According to PBE, the (110) surface of L10 AuCu (space group No. 123) (d_slab = 6.1 Å) has a mean nearest-neighbor separation of 2.706 Å, a vertical distance between the film's topmost and bottommost nuclei of 4.065 Å and a minimum interatomic distance of 2.669 Å.